{"compound": "bare Ru(0001) surface", "system": "HfCl4 adsorbed on a full inhibitor layer of benzenethiol (bound by PhSH → C6H5* + S* + ½ H2; 1.9 per nm²), simulation cell cross-section 1.57 nm²", "method": "r²SCAN+rVV10", "remark": "not checked against measurements; the inhibitors move aside, over an unknown barrier", "energy of molecular adsorption, with negative values meaning bound [eV]": -0.78}
{"compound": "non-crystalline HfO2 with 6.7 surface OH groups per square nanometer", "system": "MoCl5 adsorbed on a full inhibitor layer of butylphosphonic acid (bound by BuPO3H2 + OH* → PC4H10O3* + H2O; 3.3 per nm²), simulation cell cross-section 1.19 nm²", "method": "optB88-vdW//r²SCAN+rVV10", "remark": "not checked against measurements; one patch of a glass that a learned potential made; the adsorbed precursor has a lower state, perhaps behind a barrier", "energy of molecular adsorption, with negative values meaning bound [eV]": -0.76}
{"compound": "a-Si3N4 with 4.3 NH2/nm² and 4.3 NH/nm²", "system": "RuO4 adsorbed on a full inhibitor layer of CF3COOH (bound by CF3COOH + NH2* → C2O2F3* + NH3; 3.4 per nm²), simulation cell cross-section 1.16 nm²", "method": "rev-vdW-DF2//r²SCAN+rVV10", "remark": "not checked against measurements; one patch of a glass that a learned potential made; the slab has a lower form", "energy of molecular adsorption, with negative values meaning bound [eV]": -0.40}
{"compound": "bare Mo(110)", "system": "Mo(CO)6 adsorbed on a full inhibitor layer of ethanol (bound by EtOH → C2H5O* + ½ H2; 5.9 per nm²), less one molecule per cell,, 1.54 nm² cell", "method": "optB88-vdW//r²SCAN+rVV10", "remark": "not checked against measurements; the adsorbed molecule has taken so much charge that it has all but reacted; the inhibitors move aside, over an unknown barrier; the reference layer relaxed to a lower form", "energy of molecular adsorption, with negative values meaning bound [eV]": -2.77}
{"compound": "bare W(110) surface", "system": "Mo(CO)6 adsorbed on a full inhibitor layer of trimethylamine (bound by NMe3 → C3H8N* + ½ H2; 3.4 per nm²), less one molecule per cell,, simulation cell cross-section 1.48 nm²", "method": "optB88-vdW//r²SCAN+rVV10", "remark": "not checked against measurements", "energy of molecular adsorption, with negative values meaning bound [eV]": -0.70}
{"compound": "amorphous Al2O3 with 7.2 OH per nm²", "system": "tricarbonyl(1,3-cyclohexadiene)ruthenium adsorbed, 1.11 nm² cell", "method": "HSE06-D3(BJ)//r²SCAN+rVV10", "remark": "not checked against measurements; one patch of a glass that a learned potential made; the slab has a lower form", "energy of molecular adsorption, with negative values meaning bound [eV]": -0.99}
{"compound": "bare TiN(100)", "system": "bis(cyclopentadienyl)dimethylhafnium adsorbed, 1.16 nm² cell", "method": "RPBE//r²SCAN+rVV10", "remark": "not checked against measurements", "energy of molecular adsorption, with negative values meaning bound [eV]": 0.45}
{"compound": "bare Cu(111) surface", "system": "(cyclopentadienyl)tris(dimethylamido)hafnium adsorbed on a full inhibitor layer of ethanethiol (bound by EtSH → C2H5S* + ½ H2; 6.1 per nm²), less one molecule per cell,, simulation cell cross-section 1.48 nm²", "method": "r²SCAN+rVV10", "remark": "not checked against measurements", "energy of molecular adsorption, with negative values meaning bound [eV]": -0.78}
{"compound": "methyl-functionalized amorphous SiO2 (model of SiOCH) with 2.8 Si-CH3/nm² and 1.4 OH/nm²", "system": "H2 adsorbed on a full inhibitor layer of butylphosphonic acid (bound by BuPO3H2 + OH* → PC4H10O3* + H2O; 0.7 per nm²), simulation cell cross-section 1.45 nm²", "method": "optB88-vdW//r²SCAN+rVV10", "remark": "r2SCAN+rVV10 missed its lab check on layers' densities and losses; one patch of a glass that a learned potential made; the slab may have a lower form", "energy of molecular adsorption, with negative values meaning bound [eV]": -0.14}
{"compound": "bare Pt(111) surface", "system": "MoCl5 adsorbed on a full inhibitor layer of 3-hexyne (bound by hexyne → C6H9* + ½ H2; 3.0 per nm²), less one molecule per cell,, simulation cell cross-section 1.67 nm²", "method": "r²SCAN+rVV10", "remark": "not checked against measurements", "energy of molecular adsorption, with negative values meaning bound [eV]": -2.08}
{"compound": "non-crystalline Ta2O5 with 4.7 surface OH groups per square nanometer", "system": "HfCl4 adsorbed on a full inhibitor layer of trimethoxy(propyl)silane (bound by Si(nPr)(OMe)3 + H* → SiC5H13O2* + CH4O; 1.6 per nm²), simulation cell cross-section 1.27 nm²", "method": "HSE06-D3(BJ)//r²SCAN+rVV10", "remark": "not checked against measurements; one patch of a glass that a learned potential made; the slab has a lower form", "energy of molecular adsorption, with negative values meaning bound [eV]": -1.64}
{"compound": "AlN(0001) with 3/4 ML NH2 and 1/4 ML NH3 on the top-layer Al atoms", "system": "Mo(C6H6)2 adsorbed, simulation cell cross-section 1.00 nm²", "method": "optB88-vdW//r²SCAN+rVV10", "remark": "not checked against measurements; a structure isn't fully relaxed; the polar slab has an unscreened field", "energy of molecular adsorption, with negative values meaning bound [eV]": -0.70}